When a surface Mo atom (bonded to O and 10 Mo, and to Cl of the adsorbate; 1.1 Å below the adsorbate-free surface's top heavy atom; one of 2 alike) beside intact adsorbed TaCl5 on Mo(110), with half a layer of O in threefold hollows (2×1) (coverage 0.89 per nm²) is calculated with RPBE ΔSCF on r2SCAN+rVV10 geometries (remark: its lab check passed, but had no case like this; at best metastable, as a reacted form is lower), the binding energy Eb of the molybdenum 3d5/2 level with respect to the Fermi energy after calibration to one experimental line is 228.09 eV and the EB(Mo 3d5/2) − EB(substrate Mo 3d5/2) is 0.19 eV.